DFT results

Calculations on WIr₇ (space group No. 225) with DFT (r2SCAN) yield a ρ of 22.01 g/cm³, a mean NN distance of 2.732 Å, an a of 7.728 Å and a mean bond length between the Ir site and its 12 nearest neighbours of 2.732 Å.
Calculations on Pt₃PdFe₄ (space group No. 99) with DFT (PBEsol) yield a ρ of 14.23 g/cm³, a mean NN distance of 2.609 Å, an a of 2.689 Å, a c-axis length of 14.77 Å and a mean bond length between the Fe site and its 12 nearest neighbours of 2.641 Å.